compound & space group & system & functional & remark & surface energy [J m-2] \\
\hline
WMoN₂ (100) surface & Imm2 & 7.2 Å film & rev-vdW-DF2 & doubtful: it includes the strain energy of another functional's geometry & 2.35 \\